Simulation summary

r2SCAN shifted to the HSE06 gap gives Ba1 F8 Na2 Np1 (I-4m2, tetragonal) an index of refraction at 589 nm for light polarized perpendicular to the c-axis of 1.49 and a refractive index n in the crystallographic c direction at λ = 589 nm of 1.50. r²SCAN predicts that Ni9GaSb2 (P4/mmm) has a Ga-site Vzz of -0.14 ×10²¹ V/m², an EFG asymmetry parameter η at the Ga site of 0.00, a modulus of the gallium nuclear quadrupole coupling e²Qq/h of 0.570 MHz, a highest zero-field quadrupole resonance frequency of the Ga nuclei of 0.285 MHz, a Sb-site Vzz of 1.76 ×10²¹ V/m² and an EFG asymmetry parameter η at the Sb site of 0.00.